First-principles data

We ran DFT (r2SCAN) on ZrBaAsPO₈ (space group #8) and found that its lowest zone-center optical phonon frequency (negative if imaginary) is 20.37 cm-1, its average ε∞ is 2.997 and its static refractive index n(0) averaged over directions is 1.731. When β-HgCu₂I₄ (-1.5% uniaxial strain along [001]) is calculated with MACE-MPA-0+D3(BJ) (machine-learned potential), the lowest zone-center optical phonon frequency (negative if imaginary) is 32.39 cm-1. When Ga₂GeSe (space group #122) is calculated with DFT (r2SCAN), the lowest zone-center optical phonon frequency (negative if imaginary) is 69.69 cm-1, the average lattice thermal conductivity at room temperature is 9.909 W/(m K), the phonon thermal conductivity perpendicular to the c-axis at room temperature is 9.962 W/(m K), the c-axis lattice thermal conductivity at room temperature is 9.805 W/(m K) and the average κL at room temperature (isotopically pure) is 10.15 W/(m K). We ran DFT (r2SCAN) on InGaAsBi (space group #115) and found that its lowest zone-center optical phonon frequency (negative if imaginary) is 28.96 cm-1. We ran PET-OMat-S+D3(BJ) (machine-learned potential) on Cu₂BaTe₂ (space group #139) and found that its lowest zone-center optical phonon frequency (negative if imaginary) is 19.26 cm-1. We ran DFT (r2SCAN) on ZnAuLaCa (space group #216) and found that its lowest zone-center optical phonon frequency (negative if imaginary) is 59.68 cm-1, its λ is 0.548 and its mean free path of electrons at room temperature is 5.240 nm. When antifluorite Be₂Si is calculated with hybrid DFT (HSE06), the lowest zone-center optical phonon frequency (negative if imaginary) is 376.7 cm-1. When rock-salt InSe (+2.25% biaxial strain in the (001) plane, other dimensions held) is calculated with vdW-DF3-opt2, the lowest zone-center optical phonon frequency (negative if imaginary) is 66.79 cm-1.